DFT results

PET-OMAD-S (machine-learned potential) run on Cd3Zn2S5 in Cm finished: formation energy = -0.70 eV per atom
PET-OMat-S (machine-learned potential) run on Cs4Sb3As2P in Cm finished: formation energy = -0.40 eV per atom
PBE run on Y2Re4Si2BC in No. 12 finished: formation energy = -0.47 eV per atom
optB88-vdW run on WMoTe4 in Pmn21 (remark: doubtful: it includes the strain energy of another functional's geometry) finished: formation energy = -0.03 eV per atom
MACE-MPA-0 (machine-learned potential) run on Ge3Sn2SiN8 in Pm finished: formation energy = -0.15 eV per atom
SevenNet-l3i5 (machine-learned potential) run on Co4SiGe3 in Cm finished: formation energy = -0.32 eV per atom
LDA run on PtPBr in P3m1, sheet, 1 layer (remark: doubtful: it includes the strain energy of another functional's geometry) finished: formation energy = -0.35 eV per atom
PBE+D3(BJ) run on In3GaSe4 in No. 1 finished: formation energy = -0.48 eV per atom